DFT results

According to MACE-MPA-0+D3(BJ) (machine-learned potential), K<sub>2</sub>LaYTe<sub>4</sub> in C2/m, #12 has a mean atomic volume of 36.1 Å³ per atom.

According to PET-OMAD-S (machine-learned potential), TlAlBi2 in P4/mmm has a mean atomic volume of 27.4 Å³ per atom.

According to MACE-MPA-0 (machine-learned potential), ordered Si<sub>0.5</sub>Sn<sub>0.5</sub> in Amm2, #38 has a mean atomic volume of 27.5 Å³ per atom.

At the PET-OMat-S (machine-learned potential) level, PbBiSbTe<sub>4</sub> in I-4m2, #119 (external pressure of 2 GPa) shows a mean atomic volume of 34.8 Å³ per atom.